Calculations on conduction-band electrons in TiAl3-type TaGa3 with HSE06 + spin-orbit coupling yield a thermopower at 600 K for a doping level of 1e+18 cm⁻³ of -14 uV/K, a thermopower at 600 K for a doping level of 1e+19 cm⁻³ of -14 uV/K, a thermopower at 600 K for a doping level of 1e+20 cm⁻³ of -16 uV/K and a thermopower at 600 K for a doping level of 1e+21 cm⁻³ of -35 uV/K.
Calculations on mobile holes (h⁺) in NaGeTaO5 [C2/c] with r²SCAN + spin-orbit coupling (remark: The holes are so heavy that they may hop rather than move in bands, which the calculation assumes) yield a thermopower at 600 K for a doping level of 1e+18 cm⁻³ of 823 uV/K, a thermopower at 600 K for a doping level of 1e+19 cm⁻³ of 625 uV/K, a thermopower at 600 K for a doping level of 1e+20 cm⁻³ of 426 uV/K and a thermopower at 600 K for a doping level of 1e+21 cm⁻³ of 230 uV/K.
Calculations on mobile holes (h⁺) in Ag3Sc3ZrS8 [R-3m] with r²SCAN + spin-orbit coupling yield a thermopower at 600 K for a doping level of 1e+18 cm⁻³ of 711 uV/K, a thermopower at 600 K for a doping level of 1e+19 cm⁻³ of 513 uV/K, a thermopower at 600 K for a doping level of 1e+20 cm⁻³ of 314 uV/K and a thermopower at 600 K for a doping level of 1e+21 cm⁻³ of 122 uV/K.
Calculations on mobile holes (h⁺) in Mg2ScNbO6 [R3] with HSE06 + spin-orbit coupling yield a thermopower at 600 K for a doping level of 1e+18 cm⁻³ of 790 uV/K, a thermopower at 600 K for a doping level of 1e+19 cm⁻³ of 592 uV/K, a thermopower at 600 K for a doping level of 1e+20 cm⁻³ of 395 uV/K and a thermopower at 600 K for a doping level of 1e+21 cm⁻³ of 212 uV/K.
With HSE06, we obtain for mobile holes (h⁺) in Sm2O2(CN2) [P-3m1] a thermopower at 600 K for a doping level of 1e+18 cm⁻³ of 795 uV/K, a thermopower at 600 K for a doping level of 1e+19 cm⁻³ of 596 uV/K, a thermopower at 600 K for a doping level of 1e+20 cm⁻³ of 398 uV/K and a thermopower at 600 K for a doping level of 1e+21 cm⁻³ of 203 uV/K.
Calculations on mobile holes (h⁺) in BaSrMgSi2O7 [P2_1] with r²SCAN + spin-orbit coupling (remark: The holes are so heavy that they may hop rather than move in bands, which the calculation assumes) yield a thermopower at 600 K for a doping level of 1e+18 cm⁻³ of 823 uV/K, a thermopower at 600 K for a doping level of 1e+19 cm⁻³ of 624 uV/K, a thermopower at 600 K for a doping level of 1e+20 cm⁻³ of 426 uV/K and a thermopower at 600 K for a doping level of 1e+21 cm⁻³ of 228 uV/K.
With HSE06 + spin-orbit coupling, we obtain for electrons in CuAlGeS4 [I-4] a thermopower at 600 K for a doping level of 1e+18 cm⁻³ of -600 uV/K, a thermopower at 600 K for a doping level of 1e+19 cm⁻³ of -404 uV/K, a thermopower at 600 K for a doping level of 1e+20 cm⁻³ of -226 uV/K and a thermopower at 600 K for a doping level of 1e+21 cm⁻³ of -106 uV/K.
With HSE06 + spin-orbit coupling, we obtain for conduction-band electrons in HgCd2Te3 [Cc] a thermopower at 600 K for a doping level of 1e+18 cm⁻³ of -246 uV/K and a thermopower at 600 K for a doping level of 1e+19 cm⁻³ of -97 uV/K.
Calculations on mobile holes (h⁺) in Bi2ZnPdO6 [R3] with HSE06 + spin-orbit coupling yield a thermopower at 600 K for a doping level of 1e+18 cm⁻³ of 761 uV/K, a thermopower at 600 K for a doping level of 1e+19 cm⁻³ of 563 uV/K, a thermopower at 600 K for a doping level of 1e+20 cm⁻³ of 367 uV/K and a thermopower at 600 K for a doping level of 1e+21 cm⁻³ of 185 uV/K.
Calculations on conduction-band electrons in KSn(SO4)F [P-1] with r²SCAN + spin-orbit coupling yield a thermopower at 600 K for a doping level of 1e+18 cm⁻³ of -709 uV/K, a thermopower at 600 K for a doping level of 1e+19 cm⁻³ of -511 uV/K, a thermopower at 600 K for a doping level of 1e+20 cm⁻³ of -317 uV/K and a thermopower at 600 K for a doping level of 1e+21 cm⁻³ of -142 uV/K.
With HSE06 + spin-orbit coupling, we obtain for conduction-band electrons in Al2SbP [P-4m2] a thermopower at 600 K for a doping level of 1e+18 cm⁻³ of -478 uV/K, a thermopower at 600 K for a doping level of 1e+19 cm⁻³ of -284 uV/K and a thermopower at 600 K for a doping level of 1e+20 cm⁻³ of -118 uV/K.
With HSE06 + spin-orbit coupling, we obtain for conduction-band electrons in LaBiS3 [P2_1/m] a thermopower at 600 K for a doping level of 1e+18 cm⁻³ of -526 uV/K, a thermopower at 600 K for a doping level of 1e+19 cm⁻³ of -331 uV/K, a thermopower at 600 K for a doping level of 1e+20 cm⁻³ of -158 uV/K and a thermopower at 600 K for a doping level of 1e+21 cm⁻³ of -38 uV/K.